Simulation summary

With PBEsol, we obtain for a neutral Ge vacancy in NiGe2 [Fm-3m] (24-atom cell) an average DOS within approximately ±0.4 eV of the Fermi level of 0.395 states/eV per atom.

With r²SCAN, we obtain for In₂Ir₅Sn₅ [I4mm] (remark: doubtful: the average over energy may be far from the value at the Fermi level itself, and can even change the other way) an average DOS within approximately ±0.4 eV of the Fermi level of 0.382 states/eV per atom.

With r²SCAN, we obtain for the neutral Ca self-interstitial in Ca₃La₂ [R-3m] (35-atom simulation cell) an average DOS within approximately ±0.4 eV of the Fermi level of 1.278 states/eV per atom.

With HISS, we obtain for an Ir substitutional on Nb in Nb₃S₄ [P6₃/m] (1 out of 12) an average DOS within approximately ±0.4 eV of the Fermi level of 0.220 states/eV per atom.

Calculations on BaIrO₆Rh [P312] with PBEsol yield an average DOS within approximately ±0.4 eV of the Fermi level of 0.640 states/eV per atom.

Calculations on a neutral Al vacancy (site 2 of 5) in Pt3Cu2Al10 [C2/m] (45-atom cell) with PBEsol (remark: doubtful: the k-mesh, or the interpolation on it, may be too coarse) yield an average DOS within approximately ±0.4 eV of the Fermi level of 0.370 states/eV per atom.

Calculations on Ni₆SbSi [P4/mmm] with r²SCAN yield an average DOS within approximately ±0.4 eV of the Fermi level of 0.629 states/eV per atom.

Calculations on Bi substituting for In in MnCo2InN [P2/m] (1 in 6) with PBEsol (remark: not the ground state) yield an average DOS within approximately ±0.4 eV of the Fermi level of 0.981 states/eV per atom, a spin polarization near the Fermi level of -21.68 %, a net μ_spin per cell of 22.41 Bohr magnetons and a highest spin magnetic moment among all atomic sites of 2.256 Bohr magnetons.

Calculations on As₃Ca₃Cu₆PSb₂ [P31m] with vdW-DF3-opt1 yield an average DOS within approximately ±0.4 eV of the Fermi level of 0.576 states/eV per atom.

With r2SCAN+SOC, we obtain for a neutral Pd antisite on the Zn site (14-fold site) in GaPd₄SnZn₂ [P4/mmm] (32-atom simulation cell) (remark: doubtful: the average over energy may be far from the value at the Fermi level itself, and can even change the other way) an average DOS within approximately ±0.4 eV of the Fermi level of 0.345 states/eV per atom.

Calculations on a Pb substitutional on Ge (next to 2 Ge, 4 Mo and 5 Ti) in Ge₅Mo₂Ti₄ [C2/c] (1 out of 20) with r2SCAN+SOC yield an average DOS within approximately ±0.4 eV of the Fermi level of 0.593 states/eV per atom.

Calculations on PtSbSe [P3m1] with PBEsol yield an average DOS within approximately ±0.4 eV of the Fermi level of 0.442 states/eV per atom.

With r²SCAN, we obtain for a Re substitutional on Fe in L12-ordered Fe₃Pt (1 out of 24) (remark: doubtful) an average DOS within approximately ±0.4 eV of the Fermi level of 0.820 states/eV per atom, a spin polarization near the Fermi level of -62.53 %, a net μ_spin per cell of 67.14 Bohr magnetons and a highest spin magnetic moment among all atomic sites of 3.014 Bohr magnetons.

Calculations on Ca₄Sr₃Zn [P4/mmm] with BEEF-vdW yield an average DOS within approximately ±0.4 eV of the Fermi level of 1.210 states/eV per atom.

With OFR2, we obtain for a neutral C antisite on the N site (site 1 of 5) in CN₅Ta₅V [P3m1] (48-atom simulation cell) an average DOS within approximately ±0.4 eV of the Fermi level of 0.356 states/eV per atom.

With r2SCAN+rVV10, we obtain for MoPdPt₆ [P4/mmm] an average DOS within approximately ±0.4 eV of the Fermi level of 0.914 states/eV per atom.

Calculations on a neutral Ir monovacancy in AlIr₂TiY [I-4m2] (25-atom simulation cell) with rVV10+SOC yield an average DOS within approximately ±0.4 eV of the Fermi level of 0.793 states/eV per atom.

With r²SCAN, we obtain for a P substitutional on N in Cu₃NPd [Pm-3m] (1 out of 7) an average DOS within approximately ±0.4 eV of the Fermi level of 0.114 states/eV per atom.

Calculations on an Al substitutional on Zn in Ca₃Pt₇Zn₂ [C2/m] (1 out of 6) with PBEsol yield an average DOS within approximately ±0.4 eV of the Fermi level of 0.498 states/eV per atom.

With LDA, we obtain for Sn₅Te₆ [C2/m] an average DOS within approximately ±0.4 eV of the Fermi level of 0.517 states/eV per atom.

Calculations on AsBr₆La₆Sb₂ [P-31m] with rev-vdW-DF2 yield an average DOS within approximately ±0.4 eV of the Fermi level of 0.427 states/eV per atom and a La₂SbBr₂–La₂AsBr₂ mixing energy (P-3m1 endmembers as reference) of 6.286 meV atom⁻¹.

With BEEF-vdW, we obtain for a neutral Pt monovacancy (site 3 of 3) in Al₃Ca₂MgPt₄ [P-4m2] (40-atom simulation cell) an average DOS within approximately ±0.4 eV of the Fermi level of 0.448 states/eV per atom.

With LDA, we obtain for a Fe substitutional on Ir in Ir₂O₆Sr [P-31m] (1 out of 6) an average DOS within approximately ±0.4 eV of the Fermi level of 0.662 states/eV per atom, a spin polarization near the Fermi level of 5.46 %, a net μ_spin per cell of 4.13 Bohr magnetons and a highest spin magnetic moment among all atomic sites of 1.904 Bohr magnetons.

With HSE06, we obtain for Mo substituting for W in HfWSi [Pnma] (25% Mo) an average DOS within approximately ±0.4 eV of the Fermi level of 0.319 states/eV per atom.